First-principles data

CrGa2S4 in P-3m1, +1.5% biaxial strain in the (0001) plane by r2SCAN+rVV10 (remark: without LO-TO splitting) => highest phonon wavenumber at q = 0 (without LO–TO splitting) 379 cm⁻¹